At the rev-vdW-DF2 level, Y<sub>4</sub>PSe<sub>2</sub>S (P2/m) shows a N(E) within ~0.4 eV of E<sub>F</sub> of 0.385 states/eV per atom.
According to hybrid DFT (HSE06), a (110) surface slab of EuIn<sub>4</sub> (thickness ≈ 9 Å, Mg substituted for the outermost In) has a net magnetization of 1.44 μB/atom.
At the hybrid DFT (HSE06) level, substitutional gallium in cubic diamond (C) (substituted fraction x = 1/54) (remark: doubtful) shows a net spin magnetization integrated over the cell of 0.250 Bohr magnetons and a maximum local spin moment of 0.049 Bohr magnetons.
At the hybrid DFT (HSE06) level, Rb2PoBr6 (Fm-3m) shows a calculated max. energy gap near E<sub>F</sub> of 3.296 eV and a calculated occupied-unoccupied gap of 3.296 eV.
At the HSE06+D3(BJ) level, a sheet of NpSeO5 (P21/m) (1 layer) (remark: doubtful) shows a calculated electronic band gap of 3.40 eV.
According to r2SCAN+SOC, a neutral vacancy on the nitrogen sublattice (next to 4 Hf and 2 Nb) in Hf<sub>2</sub>Nb<sub>2</sub>CN<sub>3</sub> (P4/mmm) (vs. pure elements, 32 atoms/cell) (remark: doubtful: it includes the strain energy of another functional's geometry) has a defect formation enthalpy ΔH<sub>f</sub> of 2.77 eV.
According to HSE12s, the Mg<sub>4</sub>MnPd<sub>5</sub>(1 1 0) surface (P4/mmm) (slab thickness = 6.4 Å) (remark: not the ground state) has a net magnetization of 0.46 μB/atom.
At the WC level, the PdNiCu<sub>2</sub>(10-10) surface (R-3m) (slab thickness = 6.7 Å) shows an E<sub>vac</sub> − E<sub>F</sub> of 4.75 eV.
According to WC, the SrMgZn<sub>2</sub>F<sub>8</sub>(1 0 0) surface (Cmmm) (slab thickness = 10.1 Å) has a calculated lowest direct bandgap of 3.789 eV.
Experimentally, undoped Ag2CO3 (monoclinic, P21/m) has a band gap of 2.5 eV. At the hybrid DFT (HSE06) level, gold replacing silver in Ag<sub>2</sub>CO<sub>3</sub> (P2<sub>1</sub>/m) (substituted fraction x = 1/12) shows a calculated max. energy gap near E<sub>F</sub> of 2.078 eV and a calculated occupied-unoccupied gap of 2.078 eV.
According to DFT (r2SCAN), the NaGaSi(11-20) surface (P6<sub>3</sub>/mmc) (slab thickness = 6.1 Å) has a ⟨d<sub>NN</sub>⟩ of 2.565 Å, a vertical distance between the film's topmost and bottommost nuclei of 4.697 Å and a closest atom–atom distance of 2.294 Å.
At the AM05 level, a neutral Li interstitial in V2SnO6 (P-31m) (27-atom cell) shows a N(E) within ~0.4 eV of E<sub>F</sub> of 0.443 states/eV per atom, a spin polarization near the Fermi level of 69.52 %, a net spin magnetization integrated over the cell of 6.61 Bohr magnetons and a maximum local spin moment of 0.973 Bohr magnetons.
At the r2SCAN+D3(BJ) level, Mg<sub>2</sub>InGa (F222) (remark: doubtful) shows a N(E) within ~0.4 eV of E<sub>F</sub> of 0.368 states/eV per atom.
According to r2SCAN+D3(BJ), an isolated sheet of Bi<sub>2</sub>In<sub>2</sub>Sb<sub>2</sub>Te<sub>9</sub> (C2/m) (thickness of 2 layers) has a ⟨d<sub>NN</sub>⟩ of 2.975 Å, a distance between the outermost atomic planes of 17.72 Å and a mean layer spacing of 10.33 Å.
According to r2SCAN-L, MgPdGa (P-62m) has a cell volume per atom of 16.3 Å^3/atom.
At the PET-OMat-S (machine-learned potential) level, HfPd<sub>2</sub>Cu (P4/mmm) shows an elastic stiffness coefficient c<sub>44</sub> of 53.32 GPa and a ν<sub>VRH</sub> of 0.355.
According to hybrid DFT (HSE06), the K<sub>2</sub>SrCd<sub>2</sub>O<sub>4</sub>(0 1 0) surface (C2/m) (slab thickness = 5.6 Å) has an E<sub>vac</sub> − E<sub>CBM</sub> of 1.92 eV.
According to DFT (r2SCAN), a neutral vacancy on the barium sublattice in Ba<sub>2</sub>SrAl<sub>2</sub>As<sub>4</sub> (P-1) (supercell of 36 atoms) has a displacement d<sub>max</sub> of the most displaced host atom of 0.229 Å.
At the SevenNet-0 (machine-learned potential) level, Na2TiF6 (P-31m) shows an elastic stiffness coefficient c<sub>44</sub> of 26.86 GPa, a maximum phonon frequency at Γ (simulation cell) of 572.3 cm⁻¹, a ν<sub>VRH</sub> of 0.280, an isotropic aggregate V<sub>P</sub> of 4.882 km s⁻¹, a polycrystalline transverse sound velocity of 2.700 km s⁻¹ and a Debye temperature from elastic wave velocities of 376.4 K.
According to r2SCAN+D3(BJ), rubidium replacing potassium in KHO (P2<sub>1</sub>/c) (substituted fraction x = 1/24) has an energy of substitution of 0.15 eV.
According to PET-OMat-S (machine-learned potential), Rh<sub>8</sub>Sn (I4/mmm) has an elastic stiffness coefficient c<sub>44</sub> of 120.7 GPa, a ν<sub>VRH</sub> of 0.308, an isotropic aggregate V<sub>P</sub> of 5.456 km s⁻¹, a polycrystalline transverse sound velocity of 2.876 km s⁻¹ and a Debye temperature from elastic wave velocities of 390.7 K.
According to GFN1-xTB (tight binding), Al3InGa6P10 (P1) has a mixing enthalpy with respect to Imm2 In<sub>2</sub>Ga<sub>3</sub>P<sub>5</sub> and Imm2 Al<sub>2</sub>Ga<sub>3</sub>P<sub>5</sub> of -34.21 meV per atom.
According to DFT (PBEsol), a neutral vacancy on the indium sublattice (next to 1 N) in In<sub>3</sub>NP<sub>2</sub> (P3m1) (+0.8% biaxial strain in the (0001) plane (cubic {111}), 24-atom supercell) has a net spin magnetization integrated over the cell of 1.079 Bohr magnetons.
According to DFT (PBEsol), InAl4P3As2 (Imm2) has an orientationally averaged effective hole mass (harmonic average) of 0.285 m_e.